Computed values

Task: estimate the PBEsol+D3(BJ) result for Ge₃Si₂C (space group I4̄m2) (+1% (001) biaxial strain, out-of-plane dimension fixed).
Answer: DOS within ~0.2 eV of E_F 0.049 states/eV per atom

Task: estimate the DFT (LDA) result for Sn₅Si₂C (space group P3m1).
Answer: volume 25.0 Å3/atom